Relaxed structures from a DFT study of interstitial Si near the interface of SiO2 on Si3N4

They can include metastable forms and reference structures, such as a clean host or a free molecule. Learned potentials proposed many of the starting structures, and made any amorphous part.

A periodic cell (H11N81O75Si98, charge -1, net moment 1 μB), relaxed in r2SCAN:
265
Lattice="11.3 0 0 0 11.3 0 0.0291 0.0511 25.4063" pbc="T T T"
O 6.306 10.149 0.117
Si 6.871 8.626 0.224
N 1.8 6.477 0.322
Si 3.215 9.747 0.291
O 10.504 10.592 0.314
O 8.993 5.918 0.363
N 10.724 7.871 0.411
Si 9.643 2.259 0.677
O 4.985 5.939 0.791
N 4.189 8.38 0.795
O 11.099 2.951 0.917
N 1.678 9.278 0.86
Si 1.164 2.014 1.047
Si 6.12 4.819 1.086
N 3.785 11.16 1.07
N 8.317 3.111 1.276
Si 3.484 3.834 1.309
Si 5.519 10.925 1.263
Si 10.018 6.626 1.399
N 6.279 1.053 1.595
O 2.569 2.538 1.654
N 5.093 3.526 1.717
N 9.272 0.877 1.819
N 6.636 7.971 1.812
Si 1.537 6.14 1.947
Si 10.628 11.132 1.878
N 11.214 5.514 1.98
Si 7.786 1.609 2.063
N 0.687 0.885 2.207
N 2.721 4.966 2.317
N 7.118 5.296 2.425
Si 5.04 8.425 2.359
Si 1.317 9.2 2.562
Si 5.529 2.168 2.711
Si 8.051 3.907 2.791
N 10.992 9.774 2.843
N 5.219 10.066 2.779
Si 7.412 6.941 2.944
N 9.168 7.123 2.887
H 10.28 9.056 2.943
Si 3.769 11.031 2.87
N 1.495 7.55 3.055
N 7.086 2.56 3.396
Si 10.998 4.623 3.438
H 3.647 6.889 3.467
N 2.398 10.191 3.493
N 4.32 1.275 3.612
N 0.896 3.433 3.726
N 9.509 3.854 3.718
N 4.428 7.493 3.677
Si 0.726 1.701 3.825
Si 2.402 4.251 3.841
H 9.739 1.864 4.094
N 10.485 1.281 4.439
Si 9.686 6.732 4.527
N 11.189 6.005 4.618
N 6.854 7.393 4.57
N 2.448 5.682 4.712
Si 1.372 6.931 4.713
N 1.981 1.147 4.889
N 3.453 3.531 4.981
Si 3.548 1.867 5.097
N 8.468 5.563 5.1
Si 1.92 10.719 5.09
H 7.438 2.465 5.202
Si 5.271 7.215 5.151
Si 9.059 4.026 5.446
N 0.358 10.406 5.664
Si 10.318 0.313 5.781
N 9.303 7.785 5.843
N 8.1 2.712 5.947
Si 7.818 6.854 5.915
Si 3.333 5.002 5.952
N 4.898 5.67 6.006
N 1.883 7.718 6.192
N 3.12 10.152 6.206
H 10.897 4.994 6.349
N 8.96 10.681 6.267
H 5.6 10.67 6.4
N 5.102 8.282 6.54
N 4.228 1.529 6.65
N 10.216 4.298 6.63
Si 3.391 8.537 6.781
Si 9.342 9.087 6.903
Si 4.331 11.13 6.953
N 10.785 0.864 7.303
N 2.298 5.197 7.349
Si 5.819 5.277 7.431
N 7.037 6.556 7.386
Si 0.395 10.644 7.376
Si 7.509 2.494 7.544
N 6.102 3.552 7.63
Si 1.854 6.822 7.738
N 7.743 9.164 7.741
Si 8.027 10.905 7.747
Si 6.372 8.143 7.845
N 6.841 0.875 7.898
N 10.807 9.295 7.965
N 1.672 0.199 8.137
Si 4.716 2.547 8.062
N 0.636 3.162 8.244
Si 10.304 3.795 8.228
N 3.198 7.721 8.31
Si 0.58 1.498 8.416
N 8.969 2.727 8.49
Si 2.002 4.079 8.61
N 4.259 10.839 8.677
N 3.3 3.085 8.815
N 4.921 5.562 8.839
N 0.62 6.988 8.944
Si 5.707 0.371 9.227
N 8.937 11.183 9.171
Si 0.289 8.638 9.344
Si 4.331 7.047 9.439
N 5.674 8.15 9.444
Si 2.636 10.982 9.44
Si 9.444 1.486 9.59
N 10.283 4.861 9.565
H 5.25 4.978 9.601
N 5.129 1.86 9.672
N 1.734 9.58 9.924
N 11.129 1.303 9.977
N 1.772 4.861 10.128
H 9.411 4.902 10.072
Si 0.309 5.748 10.186
N 6.534 10.647 10.269
Si 3.598 2.326 10.384
N 2.45 1.013 10.631
Si 8.119 11.177 10.67
Si 5.968 9.127 10.831
N 10.942 8.715 10.931
N 8.452 1.588 10.968
N 3.879 6.561 11.023
H 8.87 7.036 10.969
Si 3.009 5.041 11.329
Si 0.705 0.957 11.406
Si 1.195 9.288 11.534
N 3.731 3.521 11.602
N 11.229 6.26 11.809
Si 10.014 7.523 11.751
O 7.186 8.762 11.88
N 4.587 9.173 11.893
N 8.874 10.759 12.188
Si 3.791 7.686 12.329
N 0.937 10.776 12.325
Si 9.159 1.193 12.457
N 2.061 8.076 12.47
N 10.803 1.767 12.576
O 2.279 5.422 12.746
Si 1.203 6.609 12.925
O 5.355 4.653 13.038
Si 7.63 9.928 12.991
N 6.328 11.084 13.006
Si 4.811 10.305 13.248
O 3.222 1.878 13.346
N 9.59 8.036 13.322
Si 4.31 3.268 13.352
O 8.206 1.624 13.706
H 10.267 8.697 13.7
O 5.632 2.343 13.776
O 7.332 6.681 13.837
N 4.589 7.062 13.779
Si 5.866 5.866 13.933
Si 6.659 1.161 13.994
Si 1.296 10.792 14.021
Si 3.367 0.454 14.104
Si 11.243 2.058 14.197
O 1.089 3.176 14.283
O 0.828 6.784 14.511
Si 8.344 7.806 14.475
N 7.659 9.382 14.635
O 0.336 0.573 14.737
O 0.87 9.375 14.685
O 3.545 3.835 14.805
N 4.976 9.555 14.854
Si 4.467 7.989 15.216
O 10.177 2.516 15.327
O 6.142 5.187 15.393
Si 1.352 8.024 15.434
O 6.574 0.484 15.492
Si 2.162 3.344 15.495
Si 6.397 10.158 15.617
O 2.933 7.963 15.702
O 9.024 7.6 15.93
O 2.243 1.859 16.262
O 5.433 7.406 16.41
O 1.439 4.369 16.589
Si 6.176 5.999 16.77
Si 10.174 2.068 16.877
O 10.328 5.677 16.91
O 0.757 8.099 16.937
O 8.677 1.591 17.174
O 6.216 9.932 17.241
O 11.251 0.948 17.32
Si 9.16 6.727 17.274
Si 1.556 0.858 17.387
O 1.847 10.526 17.434
Si 0.122 4.656 17.519
O 7.646 6.147 17.461
O 10.57 3.32 17.808
O 5.307 5.131 17.787
Si 1.151 9.187 18.088
O 4.596 2.75 18.343
Si 7.891 1.804 18.55
O 7.181 3.26 18.573
Si 5.81 10.742 18.589
O 4.331 0.106 18.707
O 6.764 0.708 18.735
Si 5.693 3.888 18.72
O 9.574 7.494 18.664
O 11.036 9.665 18.725
O 2.188 1.483 18.75
O 0.526 5.229 18.968
Si 3.764 1.581 19.099
O 2.044 8.383 19.215
Si 9.916 8.825 19.534
O 8.964 1.521 19.722
O 8.52 9.596 19.768
O 5.989 9.829 19.931
O 5.661 4.56 20.189
O 3.809 6.553 20.224
Si 0.709 5 20.549
Si 2.485 7.47 20.5
O 3.873 2.075 20.642
O 1.797 3.806 20.704
Si 7.326 9.838 20.85
O 1.318 6.444 21.029
O 10.553 8.728 21.044
Si 4.796 5.581 21.091
Si 8.919 0.986 21.243
O 10.629 4.553 21.337
Si 3.091 3.216 21.479
O 7.623 11.312 21.515
O 10.202 0.058 21.58
O 2.893 8.479 21.716
O 3.934 4.518 21.975
O 5.778 6.486 21.983
O 7.242 8.685 21.991
O 8.93 2.393 22.059
Si 10.808 9.954 22.106
O 1.091 10.262 22.33
Si 10.016 3.532 22.479
O 2.622 2.424 22.784
Si 6.794 7.378 22.861
Si 2.175 9.227 22.944
O 11.258 2.654 23.006
O 8.085 6.472 23.267
O 10.119 9.47 23.483
Si 1.388 2.911 23.671
O 9.317 4.307 23.725
O 1.437 4.594 23.746
O 1.271 8.16 23.774
O 3.672 6.542 23.985
O 3.205 9.856 24.044
Si 8.321 5.363 24.441
N 6.105 7.781 24.379
Si 2.535 5.495 24.558
H 9.543 1.81 24.719
O 1.505 1.852 24.895
O 6.905 4.776 25.019
Si 4.693 7.171 25.12
Si 9.961 9.274 25.073
O 3.363 4.237 25.164
O 8.443 8.884 25.336
Si 1.079 7.998 25.366

A periodic cell (H11N81O75Si98), relaxed in r2SCAN:
265
Lattice="11.3 0 0 0 11.3 0 0.0291 0.0511 25.4063" pbc="T T T"
O 6.307 10.15 0.121
Si 6.873 8.628 0.226
N 1.802 6.476 0.324
Si 3.215 9.747 0.295
O 10.509 10.591 0.317
O 9.001 5.91 0.362
N 10.725 7.871 0.413
Si 9.644 2.258 0.676
O 4.988 5.937 0.79
N 4.19 8.379 0.797
O 11.099 2.95 0.923
N 1.679 9.277 0.866
Si 1.166 2.015 1.047
Si 6.124 4.817 1.081
N 3.785 11.16 1.078
N 8.316 3.107 1.274
Si 3.487 3.834 1.311
Si 5.519 10.923 1.267
Si 10.021 6.623 1.396
N 6.278 1.051 1.602
O 2.57 2.54 1.658
N 5.096 3.525 1.718
N 9.275 0.876 1.822
N 6.636 7.971 1.814
Si 1.54 6.138 1.948
Si 10.631 11.13 1.879
N 11.217 5.513 1.983
Si 7.787 1.606 2.063
N 0.691 0.884 2.21
N 2.727 4.968 2.324
N 7.12 5.294 2.422
Si 5.04 8.424 2.359
Si 1.317 9.197 2.566
Si 5.531 2.168 2.714
Si 8.052 3.904 2.786
N 5.219 10.063 2.785
Si 7.412 6.938 2.94
N 9.168 7.12 2.887
H 10.282 9.055 2.939
N 10.994 9.774 2.851
Si 3.77 11.028 2.874
N 1.495 7.548 3.061
N 7.089 2.559 3.399
Si 10.999 4.618 3.435
H 3.649 6.882 3.461
N 2.4 10.186 3.501
N 4.321 1.273 3.621
N 0.899 3.43 3.731
N 9.511 3.848 3.716
N 4.424 7.49 3.677
Si 0.728 1.699 3.822
Si 2.403 4.248 3.843
H 9.737 1.844 4.075
N 10.487 1.281 4.442
Si 9.685 6.726 4.523
N 11.187 6 4.624
N 6.853 7.387 4.572
N 2.443 5.675 4.723
Si 1.368 6.925 4.713
N 1.978 1.144 4.899
N 3.453 3.527 4.989
Si 3.545 1.863 5.099
N 8.467 5.556 5.1
Si 5.269 7.21 5.146
Si 1.919 10.716 5.091
H 7.436 2.462 5.192
Si 9.057 4.019 5.438
N 0.357 10.402 5.673
Si 10.316 0.306 5.773
N 9.301 7.777 5.846
N 8.091 2.709 5.945
Si 7.816 6.843 5.912
Si 3.332 4.995 5.954
N 4.895 5.668 6.012
N 1.881 7.709 6.201
N 3.106 10.149 6.226
H 10.894 4.986 6.337
N 8.958 10.676 6.267
H 5.589 10.666 6.423
N 5.097 8.277 6.542
N 10.212 4.295 6.628
N 4.212 1.527 6.668
Si 3.386 8.53 6.782
Si 9.337 9.08 6.898
Si 4.316 11.128 6.965
N 10.777 0.86 7.301
N 2.307 5.188 7.367
Si 5.815 5.273 7.43
N 7.036 6.549 7.388
Si 0.393 10.643 7.38
Si 7.497 2.495 7.537
N 6.09 3.545 7.639
Si 1.856 6.813 7.74
N 7.739 9.161 7.746
Si 8.021 10.901 7.739
Si 6.37 8.134 7.832
N 6.835 0.872 7.907
N 10.804 9.294 7.972
Si 4.707 2.542 8.072
N 1.662 0.206 8.163
Si 10.294 3.804 8.225
N 0.626 3.167 8.252
N 3.195 7.717 8.32
Si 0.566 1.506 8.401
N 8.956 2.735 8.489
Si 1.997 4.073 8.621
N 4.25 10.841 8.698
N 3.289 3.071 8.848
N 4.919 5.549 8.846
N 0.625 6.978 8.958
Si 5.705 0.37 9.231
N 8.934 11.185 9.166
Si 0.282 8.626 9.338
Si 4.327 7.034 9.436
N 5.675 8.135 9.44
Si 2.633 10.976 9.45
Si 9.427 1.494 9.577
N 10.277 4.858 9.576
H 5.278 4.982 9.608
N 5.129 1.856 9.696
N 1.732 9.574 9.935
N 11.115 1.313 9.969
H 9.395 4.922 10.063
N 1.764 4.841 10.153
Si 0.304 5.739 10.196
N 6.532 10.64 10.275
Si 3.602 2.322 10.404
N 2.454 0.995 10.694
Si 8.118 11.174 10.659
Si 5.983 9.111 10.807
N 10.935 8.706 10.933
N 8.44 1.587 10.966
N 3.872 6.547 11.029
H 8.859 7.025 10.982
Si 3.001 5.029 11.346
Si 0.673 0.971 11.388
Si 1.184 9.264 11.526
N 3.718 3.499 11.655
N 11.227 6.259 11.825
Si 10.005 7.516 11.758
O 7.18 8.763 11.891
N 4.596 9.149 11.88
N 8.874 10.759 12.184
Si 3.784 7.67 12.327
N 0.906 10.766 12.323
Si 9.155 1.192 12.444
N 2.059 8.084 12.492
N 10.796 1.771 12.569
O 2.285 5.428 12.768
Si 1.197 6.605 12.94
O 5.367 4.705 13.032
Si 7.638 9.929 12.991
N 6.324 11.105 13.007
Si 4.868 10.245 13.208
N 9.575 8.055 13.321
O 3.354 1.824 13.448
Si 4.382 3.318 13.366
Si 3.158 0.3 13.663
O 8.24 1.605 13.726
H 10.277 8.681 13.709
O 5.706 2.398 13.753
N 4.595 7.099 13.79
O 7.34 6.702 13.869
Si 6.683 1.184 13.996
Si 5.873 5.905 13.952
Si 1.091 10.76 14.036
Si 11.207 2.074 14.197
O 1.159 3.069 14.24
O 0.822 6.769 14.527
Si 8.354 7.827 14.499
N 7.631 9.395 14.641
O 0.775 9.343 14.703
O 0.184 0.552 14.752
O 3.566 3.816 14.798
N 4.927 9.628 14.854
Si 4.449 8.027 15.223
O 10.202 2.606 15.34
O 6.11 5.211 15.404
O 6.534 0.516 15.487
Si 2.197 3.264 15.483
Si 1.322 8.006 15.461
Si 6.385 10.19 15.628
O 2.91 8.018 15.68
O 9.074 7.641 15.933
O 2.315 1.749 16.195
O 5.431 7.447 16.399
O 1.425 4.259 16.57
Si 6.18 6.034 16.777
Si 10.177 2.103 16.885
O 10.363 5.686 16.892
O 0.76 8.086 16.965
O 8.686 1.593 17.152
O 6.193 9.951 17.236
O 11.284 1.001 17.297
Si 9.196 6.74 17.269
Si 1.582 0.852 17.385
O 7.668 6.181 17.419
O 1.844 10.519 17.433
Si 0.131 4.641 17.519
O 10.529 3.345 17.841
O 5.328 5.175 17.809
Si 1.154 9.185 18.115
O 4.608 2.781 18.332
Si 7.901 1.815 18.537
O 7.195 3.275 18.551
Si 5.807 10.762 18.597
O 4.331 0.132 18.695
O 6.766 0.725 18.707
O 2.204 1.522 18.723
Si 5.711 3.911 18.725
O 9.599 7.489 18.666
O 11.036 9.672 18.729
O 0.574 5.224 18.947
Si 3.779 1.613 19.094
O 2.059 8.391 19.226
Si 9.919 8.825 19.545
O 8.973 1.517 19.702
O 8.513 9.583 19.759
O 5.989 9.847 19.929
O 5.679 4.564 20.198
O 3.82 6.553 20.229
Si 0.726 5 20.54
Si 2.498 7.47 20.513
O 3.888 2.089 20.636
O 1.816 3.81 20.698
Si 7.329 9.843 20.851
O 1.322 6.448 21.02
O 10.556 8.73 21.048
Si 4.809 5.584 21.1
Si 8.929 0.991 21.23
O 10.641 4.553 21.314
Si 3.103 3.221 21.486
O 7.63 11.321 21.498
O 10.209 0.059 21.567
O 2.902 8.48 21.725
O 8.94 2.402 22.035
O 3.948 4.52 21.982
O 5.789 6.493 21.985
O 7.241 8.695 21.992
Si 10.813 9.959 22.111
O 1.096 10.263 22.327
Si 10.025 3.539 22.466
O 2.628 2.422 22.782
Si 6.801 7.386 22.867
O 11.264 2.659 22.996
Si 2.179 9.231 22.951
O 8.094 6.484 23.27
O 10.118 9.479 23.484
Si 1.392 2.913 23.668
O 9.321 4.314 23.707
O 1.444 4.596 23.739
O 1.272 8.164 23.777
O 3.674 6.544 23.985
O 3.206 9.861 24.05
Si 8.327 5.365 24.435
N 6.107 7.784 24.382
Si 2.537 5.496 24.558
H 9.548 1.81 24.717
O 1.506 1.856 24.894
O 6.911 4.778 25.014
Si 4.695 7.172 25.121
Si 9.963 9.274 25.075
O 3.362 4.237 25.167
O 8.445 8.884 25.339
Si 1.081 7.998 25.369

A periodic cell (H11N81O75Si98, charge +2), relaxed in r2SCAN:
265
Lattice="11.3 0 0 0 11.3 0 0.0291 0.0511 25.4063" pbc="T T T"
O 6.291 10.139 0.113
Si 6.855 8.617 0.224
N 1.789 6.473 0.32
Si 3.205 9.745 0.294
O 10.488 10.581 0.32
O 8.977 5.905 0.367
N 10.713 7.861 0.419
Si 9.632 2.244 0.675
O 4.96 5.929 0.793
N 4.175 8.371 0.788
O 11.093 2.931 0.902
N 1.666 9.276 0.862
Si 1.16 1.999 1.051
Si 6.097 4.811 1.09
N 3.773 11.156 1.075
N 8.306 3.098 1.274
Si 3.469 3.824 1.313
Si 5.509 10.917 1.26
Si 10.005 6.613 1.395
N 6.268 1.043 1.598
O 2.553 2.534 1.679
N 5.077 3.516 1.722
N 9.265 0.871 1.834
N 6.618 7.961 1.81
Si 1.524 6.132 1.941
Si 10.614 11.12 1.881
N 11.203 5.503 1.978
Si 7.776 1.596 2.063
N 0.674 0.876 2.217
N 2.713 4.965 2.32
Si 5.023 8.418 2.349
N 7.1 5.286 2.427
Si 1.301 9.194 2.56
Si 5.52 2.159 2.707
Si 8.035 3.895 2.78
N 5.205 10.055 2.78
Si 7.397 6.931 2.931
N 9.152 7.109 2.887
H 10.269 9.045 2.934
N 10.979 9.767 2.857
Si 3.757 11.018 2.865
N 1.476 7.542 3.052
N 7.076 2.55 3.402
Si 10.983 4.612 3.429
H 3.642 6.865 3.452
N 2.385 10.181 3.5
N 4.308 1.263 3.612
N 0.882 3.427 3.734
N 9.494 3.847 3.713
N 4.402 7.491 3.672
Si 0.712 1.698 3.819
Si 2.385 4.243 3.832
H 9.716 1.821 4.059
N 10.474 1.29 4.456
Si 9.668 6.718 4.517
N 11.169 5.993 4.626
N 6.842 7.386 4.569
N 2.424 5.673 4.716
Si 1.346 6.92 4.694
N 1.962 1.145 4.902
N 3.44 3.523 4.982
Si 3.533 1.858 5.071
N 8.453 5.548 5.114
Si 5.258 7.214 5.128
Si 1.901 10.719 5.079
H 7.443 2.435 5.184
Si 9.047 4.009 5.427
N 0.342 10.407 5.678
Si 10.3 0.311 5.778
N 9.283 7.778 5.841
N 8.095 2.687 5.942
Si 3.325 4.993 5.93
Si 7.802 6.843 5.906
N 4.884 5.669 5.995
N 1.857 7.71 6.186
N 3.094 10.153 6.221
H 10.877 4.977 6.332
N 8.942 10.68 6.281
H 5.598 10.648 6.43
N 5.08 8.274 6.539
N 4.23 1.518 6.636
N 10.2 4.279 6.626
Si 3.365 8.528 6.753
Si 9.315 9.077 6.888
Si 4.318 11.121 6.94
N 10.748 0.846 7.326
N 2.294 5.189 7.352
Si 5.815 5.283 7.395
N 7.025 6.562 7.391
Si 0.375 10.634 7.378
Si 7.504 2.49 7.527
N 6.1 3.556 7.625
Si 1.834 6.811 7.712
Si 6.355 8.149 7.823
N 7.727 9.169 7.767
Si 8.022 10.902 7.754
N 6.831 0.873 7.916
Si 4.722 2.547 7.996
N 10.778 9.286 7.969
N 1.646 0.201 8.163
Si 10.269 3.796 8.218
N 0.598 3.15 8.266
N 3.168 7.72 8.297
Si 0.543 1.488 8.415
N 8.939 2.728 8.516
Si 1.972 4.057 8.569
N 4.244 10.865 8.692
N 3.275 3.048 8.761
N 4.906 5.556 8.811
N 0.619 6.955 8.958
Si 5.701 0.377 9.214
N 8.902 11.204 9.213
Si 0.258 8.606 9.314
Si 4.315 7.048 9.375
N 5.639 8.167 9.444
Si 2.623 10.951 9.428
Si 9.43 1.502 9.615
N 10.247 4.846 9.576
H 5.316 5.028 9.572
N 5.145 1.884 9.685
N 1.72 9.546 9.898
N 11.116 1.296 10.006
H 9.354 4.94 10.038
N 1.734 4.794 10.138
Si 0.268 5.725 10.184
Si 3.568 2.269 10.265
N 6.497 10.676 10.314
N 2.449 1.011 10.677
Si 8.086 11.206 10.694
Si 5.891 9.158 10.816
N 10.921 8.685 10.917
N 8.479 1.611 11.041
N 3.877 6.539 10.978
H 8.81 7.04 11.122
Si 2.954 5.091 11.272
Si 0.691 0.888 11.399
N 3.875 3.583 11.463
Si 1.184 9.225 11.486
N 11.202 6.231 11.835
Si 10.015 7.532 11.804
O 7.038 8.744 11.948
N 4.474 9.213 11.879
Si 3.761 7.681 12.245
N 0.977 10.695 12.305
N 8.743 10.762 12.251
Si 5.252 3.548 12.366
N 2.053 8.003 12.418
Si 9.164 1.172 12.532
O 6.082 4.895 12.554
N 10.859 1.644 12.672
O 2.294 5.373 12.742
Si 1.19 6.566 12.924
Si 7.46 9.951 12.998
N 6.102 11.091 13.024
O 5.635 2.383 13.347
Si 4.617 10.258 13.29
N 9.679 8.175 13.374
H 10.237 9.012 13.524
N 4.702 7.011 13.646
O 3.277 11.128 13.577
Si 6.111 6.053 13.733
O 8.129 1.604 13.755
Si 1.704 10.742 13.846
Si 6.585 1.136 13.952
O 7.528 6.781 14.009
Si 0.209 1.926 14.224
O 1.379 3.06 14.355
O 0.839 6.812 14.498
Si 8.486 8.017 14.582
O 0.932 0.553 14.696
O 1.489 9.397 14.693
N 7.597 9.486 14.662
N 4.878 9.489 14.841
O 6.097 5.099 15.127
Si 4.507 7.872 15.159
O 10.372 2.278 15.311
O 6.318 0.535 15.448
Si 1.512 7.968 15.436
O 3.618 3.892 15.532
Si 6.267 10.18 15.627
O 3.05 7.562 15.732
Si 2.138 3.252 15.789
Si 5.129 3.416 15.941
O 9.075 7.804 16.064
O 5.574 7.298 16.284
O 2.337 1.782 16.474
Si 6.319 5.912 16.581
O 1.296 4.262 16.728
Si 10.178 1.982 16.889
O 10.355 5.727 16.887
O 0.82 8.125 16.874
O 8.666 1.496 17.117
O 6.099 9.915 17.224
O 7.733 6.03 17.29
Si 9.217 6.776 17.299
O 11.28 0.931 17.404
O 5.476 4.736 17.369
O 1.873 10.487 17.539
Si 1.574 0.792 17.553
Si 11.284 4.625 17.616
O 10.36 3.318 17.763
Si 1.127 9.147 18.114
O 4.567 2.737 18.389
Si 7.937 1.692 18.544
Si 5.78 10.699 18.627
O 6.763 0.645 18.679
O 7.222 3.158 18.651
Si 5.758 3.795 18.745
O 9.514 7.434 18.743
O 10.974 9.593 18.667
O 4.322 0.097 18.759
O 2.164 1.43 18.928
O 0.381 5.172 19.053
Si 3.751 1.543 19.209
O 1.984 8.336 19.23
Si 9.894 8.801 19.576
O 9.015 1.412 19.689
O 8.501 9.577 19.775
O 5.676 4.816 19.944
O 5.985 9.784 19.945
O 3.771 6.586 20.199
Si 2.445 7.472 20.54
Si 0.694 4.98 20.628
O 3.958 2.099 20.7
O 1.847 3.834 20.707
Si 7.324 9.824 20.88
Si 4.809 5.664 21.041
O 1.298 6.433 21.061
O 10.573 8.722 21.05
Si 8.929 0.957 21.248
O 10.633 4.53 21.409
Si 3.13 3.243 21.509
O 7.603 11.319 21.492
O 10.196 11.33 21.596
O 2.88 8.492 21.721
O 4.064 4.51 21.896
O 5.801 6.538 21.926
O 8.934 2.383 22.016
O 7.274 8.691 22.026
Si 10.814 9.94 22.138
O 1.091 10.269 22.34
Si 10.011 3.495 22.528
O 2.647 2.456 22.8
Si 6.809 7.374 22.879
O 11.262 2.616 23.032
Si 2.172 9.237 22.964
O 8.076 6.432 23.264
O 10.111 9.446 23.493
Si 1.394 2.906 23.69
O 1.434 4.594 23.721
O 9.289 4.255 23.759
O 1.266 8.161 23.777
O 3.664 6.522 23.973
O 3.206 9.863 24.049
N 6.095 7.764 24.379
Si 8.302 5.335 24.456
Si 2.519 5.49 24.561
H 9.522 1.775 24.725
O 1.533 1.842 24.904
O 6.88 4.763 25.025
Si 4.677 7.159 25.117
Si 9.945 9.26 25.086
O 3.332 4.221 25.168
O 8.428 8.865 25.334
Si 1.067 7.995 25.369
